DFT results

| Crystal | Space group | Case | Functional | Remark | Result |
|---|---|---|---|---|---|
| Ti2Fe3Pt4 | No. 12 | - | PBEsol+DMFT | - | max. long-lived d moment (PM state) 2.055 Bohr magnetons; largest instantaneous d-shell magnetic moment 2.468 Bohr magnetons |
| CoGe | No. 166 | - | PBEsol+DMFT | - | max. long-lived d moment (PM state) 0.367 Bohr magnetons; largest instantaneous d-shell magnetic moment 1.387 Bohr magnetons; quasiparticle mass renormalization 1.598 |
| Y5Nb2O12 | No. 12 | - | PBEsol+DMFT | - | max. long-lived d moment (PM state) 0.123 Bohr magnetons; largest instantaneous d-shell magnetic moment 1.412 Bohr magnetons; quasiparticle mass renormalization 1.182 |
| MoCrPt14 | P4/mmm | neutral Pt vacancy (site 2 of 5), 32-atom cell | PBEsol+DMFT | doubtful: differences from other cells or methods may come from unequal k-meshes, smearings or other settings | max. long-lived d moment (PM state) 3.322 Bohr magnetons; largest instantaneous d-shell magnetic moment 3.610 Bohr magnetons |